{"compound": "the intermediate in the aqueous cleavage of the Si-C bond of Si(OH)3-CH3 (a cluster model of a low-k organosilicate) by HF2⁻", "system": "4 further explicit waters, etchant at 1 mol/L, associative path; at this point: adduct", "method": "B3LYP-D4/C-PCM", "Si-C bond distance (bond to the leaving group) [Å]": 1.875, "length of the new Si-F bond [Å]": 1.773, "∠(new ligand–central atom–leaving group) [degrees]": 92}
{"compound": "surface reaction Al(CH₃)₂ClI* → Al(CH₃)₂Cl* + I* over η2-CuAl(001) (Al/Cu termination, b < c < a setting)", "method": "rev-vdW-DF2", "remark": "this method missed its lab check", "activation energy from the adsorbed reactant [eV]": 0.42}
{"compound": "adsorbate-free InP(110)", "system": "band of the antisymmetric Mo-O stretch of O bonded to In and Mo (one mode per cell) at the reacting site after the step MoO2Cl2 → MoO2Cl* + Cl*, A_cell = 1.5 nm²", "method": "PBEsol", "remark": "not checked against measurements; the product may have lower forms; rough, from few k-points", "IIR per cell (in-plane, x + y) [km/mol]": 430}
{"compound": "complex of In(SiHCl₂)F₂ with HF resulting from gas-phase silyl group transfer between InF₃ and SiH₂Cl₂", "system": "2S+1 = 1", "method": "ωB97X-D3(BJ)", "In–F distance (bond broken in the reaction) [Å]": 2.34, "Mayer bond order for the indium–fluorine bond that undergoes cleavage in the reaction": 0.28, "H–Si distance (bond broken in the reaction) [Å]": 4.14, "Mayer bond order for the hydrogen–silicon bond that undergoes cleavage in the reaction": 0.00, "indium–silicon distance for the bond that the reaction forms [Å]": 2.51, "Mayer bond order (MBO) of the In–Si bond created during the reaction": 0.90}
{"compound": "an extra Li atom in amorphous W50Si20N30", "system": "relaxed from the largest voids, mean over sites", "method": "r2SCAN", "remark": "not checked against measurements; a learned potential made the glass", "solution energy referenced to bulk Li [eV]": -0.57}
{"compound": "In-Zn-O in the amorphous phase (In:Zn at. ratio 1:1)", "system": "In atom (bonded to 6 O; 3.33 Å from the defect) at an O vacancy holding two H (charge 0; as two H on metals; the missing O was bonded to 3 In and 1 Zn; nearest metals Zn at 1.9 Å, In at 2.1 Å, In at 2.2 Å, In at 2.8 Å and In at 3.0 Å)", "method": "HSE06 on r2SCAN geometries", "remark": "such values missed their lab check, which had only other elements; a learned potential made the glass", "¹¹⁵In quadrupolar coupling constant C_Q [MHz]": 250}
{"compound": "Ga-Zn-O in the amorphous phase (Ga:Zn at. ratio 1:5)", "system": "Zn atom (bonded to 3 O; to 4 O without the defect; 3.98 Å from the defect) at interstitial H (charge +1; as a hydroxyl; nearest metals Zn at 2.4 Å, Zn at 2.5 Å, Zn at 2.6 Å, Zn at 2.6 Å and Ga at 2.8 Å)", "method": "HSE06 on r2SCAN geometries", "remark": "such values missed their lab check; a learned potential made the glass", "QCC C_Q for Zn-67 [MHz]": 49.2}
{"compound": "the gas-phase dissociation Y(NMe2)2(OH) → Y(NMe2)2 + OH", "method": "B2GP-PLYP-D3(BJ)//ωB97X-D3(BJ)", "remark": "not checked against measurements", "BDE at 0 K [eV]": 5.36}
{"compound": "sinoite (Si₂N₂O)", "system": "B-B pair (B_Si–B_Si), charge -1, spin 1/2, about C1 symmetry, nucleus: N with 2 B at 1.68 to 1.69 Å and 1 Si at 1.79 Å, with the most spin", "method": "PBEsol on HSE06 geometries", "a_iso(¹⁴N) [MHz]": 21.5, "¹⁴N dipolar HFCC A_dip (A∥ = A_iso + 2A_dip) [MHz]": 32.8, "¹⁴N NQCC [MHz]": 2.72, "integrated spin magnetization in the atom's Voronoi volume [electrons]": 0.692}
{"compound": "interstitial H near Si₃N₄-covered polar faces of GaN", "system": "z = 4.9 Å into the GaN from interface 2, GaN N face (0001̄) against Si₃N₄, coordination 1 N (q = +1) and 3 Ga (q = -1)", "method": "HISS", "remark": "one site in one model; one charge is only metastable; the same calculation in HSE06 missed its lab check", "E(+1/0) − EV, with EV of GaN [eV]": 5.06}
{"compound": "Aurivillius-phase SrBi₂Ta₂O₉", "space_group": "Cmc2₁, no. 36", "system": "C-on-O substitution (C_O), substitution at the 8b Wyckoff site, 1-fold coordinated by tantalum, mean distance 1.89 Å, chemical potentials set to those of the pure elements", "method": "HSE06", "remark": "an unsure finite-size correction; a lower state may be missing; not checked against measurements", "defect formation energy with EF halfway between the VBM and CBM [eV]": -1.06, "defect charge state q (EF at midgap) [e]": 6, "defect formation energy ΔHD,q (q = +6, EF = EV) [eV]": -12.33}
{"compound": "tetragonal SiO₂", "space_group": "P4₁2₁2, no. 92", "system": "low cristobalite, [001] uniaxial tensile loading, transverse and shear stresses relaxed", "method": "r2SCAN", "lateral strain normal to both the tensile axis and [100] at 1% elongation [%]": 0.2, "lateral strain normal to both the tensile axis and [100] at 2.5% elongation [%]": 0.3}